Formula & Space group & Case & Functional & Near-Fermi-level density of states (DOS, window half-width ≈ 0.4 eV) [states/eV per atom] \\
\hline
TiPd12Sn3 & P4/mmm & Sb substituting for Sn (site 2 of 2), 1 in 6 & r²SCAN & 0.301 \\
AlCu$_{2}$Pt & P4/mmm & - & rMS-RPBEl & 0.362 \\
Ti$_{3}$TaSr$_{4}$O$_{12}$ & Im-3m & point defect V$_\text{Ti}^{×}$, 40-atom cell & PBEsol & 0.406 \\
SnHgCu$_{2}$Se$_{3}$Te & Cm & - & r²SCAN & 0.132 \\
Ag$_{2}$Pt$_{7}$La$_{3}$ & C2/m & point defect Pt$_\text{Ag}^{×}$, 36-atom cell & r²SCAN & 0.534 \\
Ti3TaAl4 & C2/m & Ga substituting for Al (site 1 of 2), 1 in 16 & optB88-vdW & 0.739 \\
Pb$_{8}$ScZr$_{7}$ & Cm & - & optB86b-vdW & 0.487 \\
Sb$_{10}$Se$_{3}$ & R-3m & point defect S$_\text{Se}$ (6-fold site), 1 in 12 & rVV10 & 0.172 \\